Simulation summary

Task: estimate the r2SCAN meta-GGA result for an O atom (bonded to 2 In and 1 Zn; to 3 In and 1 Zn without the defect; 2.39 Å from the defect) at an O vacancy holding one H (charge -1; as H on metal; the missing O was bonded to 3 In and 1 Ga; nearest metals Ga at 2.0 Å, In at 2.2 Å, In at 2.3 Å, In at 2.7 Å and In at 3.0 Å) in amorphous InGaZnO4 with a low mass density of 5.53 g cm⁻³ (remark: such values missed their lab check; a learned potential made the glass; metals trap two of the electrons, and in HSE06 such forms are almost never as stable as charge +1).
Answer: quadrupole coupling C_Q of ¹⁷O 3.11 MHz and field-gradient asymmetry η 0.89